Computed values

At the HSE06@PBE level, Si<sub>2</sub>N<sub>2</sub>O (Cmc2<sub>1</sub>) (-2.4% biaxial strain in the (010) plane) shows a calculated band gap of 6.93 eV.
At the GW (G₀W₀@PBE) level, ZnSiN2 (R3m) shows a calculated band gap of 1.97 eV.
According to HSE06@PBE, tetragonal LiH<sub>2</sub>N (at 6 GPa) has a calculated band gap of 5.57 eV.
At the r2SCAN level, Fe<sub>2</sub>IrPd (P4/mmm) (+1.6% biaxial strain in the (001) plane) shows a calculated band gap of 0.00 eV.
According to PBE, tetragonal SnP (-1% biaxial strain in the (001) plane) has a calculated band gap of 0.00 eV.
According to r2SCAN, Ta2MoHg (Fm-3m) has a calculated band gap of 0.00 eV.
According to HSE06+D3(BJ)-ATM, HfZrTi2O8 (Pmm2) (+3.6% uniaxial strain along [001]) has a calculated band gap of 3.73 eV.
At the r2SCAN level, tausonite (SrTiO<sub>3</sub>) (-1.5% uniaxial strain along [111]) shows a calculated band gap of 2.18 eV. In experiments on unstrained SrTiO3 (Pm-3m), the band gap is 3.2 eV (bulk).